* CoFe5 (space group No. 38): PBEsol (remark: doubtful) lattice constant a 3.866 Å, lattice constant b 2.422 Å, lattice constant c 12.68 Å, density 9.459 g/cm³, mean distance to the nearest neighbour 2.384 Å, shortest distance from Co to its first shell of neighbours 2.389 Å
* Fe2CoPt2Ni3 (space group Pmmm), -2.25% uniaxial strain along [100]: LDA net moment 1.25 μB per atom
* C4H7I2NTe2 (space group No. 9), uniaxial strain ∥ [001]: +2.4%: HSE06 lattice constant a 18.88 Å, lattice constant b 6.429 Å, lattice constant c 13.92 Å, density 3.096 g/cm³, mean distance to the nearest neighbour 1.479 Å, shortest distance from I to its first shell of neighbours 2.776 Å
* Sr2In2Bi (space group Cmmm): LAK density of states within about 0.2 eV of the Fermi level 0.419 states/eV per atom
* Mg2CrTaN4 (space group P2/m), +0.75% uniaxial strain along [100]: HSE06 calculated band gap 1.66 eV
* C6H18Cr2N12 (space group No. 148), under an applied pressure of 4 GPa: r²SCAN mean electron mass 2.92 electron masses
* C7H4I2Se (space group No. 11): PBEsol+D3(BJ) (remark: doubtful) mean electron mass 1.96 electron masses
* alpha-FeSi2: PBEsol lattice constant a 2.676 Å, lattice constant c 5.106 Å, density 5.089 g/cm³, mean distance to the nearest neighbour 2.335 Å [lab value: a = 2.684, c = 5.128 Å (tetragonal), density 4.69 g/cm³ (α, pycnometric)]
* NO2 (space group P-1), at 6 GPa: HSE06+D3 longest distance from O to its first shell of neighbours 1.187 Å, change in volume -23.19 %
* HfZrTa2NbC5 (space group No. 44), biaxially strained by +3% in the (001) plane: LDA density of states within about 0.2 eV of the Fermi level 0.324 states/eV per atom
* Rb2AgTlF6 (space group No. 12), uniaxial strain ∥ [100]: -1%: PET-OMAD-S (machine-learned potential) volume 17.9 Å³ per atom
* Cu2CdGeTe4 (space group I-42m), +2% uniaxial strain along [001]: PET-OMat-S (machine-learned potential) energy relative to the unstrained cell 1.164 meV/atom, uniaxial stress, positive in tension 0.634 GPa